DFT results

When the etch step Cl2(g) → Cl (held as an anion, near the surface but with no covalent bond to it) + Cl (on a further Si and a further Si), with the surface's Si-Si parted (the first reaction of Cl2 near the Si-Si back bond of (*Si)SiCl3; once the site has reacted with 2 Cl2) on Si(100)-(2×1) surface with every surface dimer terminated by one Cl per atom (surface area of 1.18 nm² per cell) is calculated with r2SCAN+rVV10 (remark: includes the strain of a crowded layer), the zero-point correction to the activation barrier (from the adsorbed state) is 0.01 eV, the zero-point correction to the transition-state energy (relative to the separated reactants) is 0.02 eV, the zero-point correction to the adsorption energy before reaction is 0.01 eV and the zero-point correction to the reaction energy (from the separated reactants to the product) is 0.03 eV.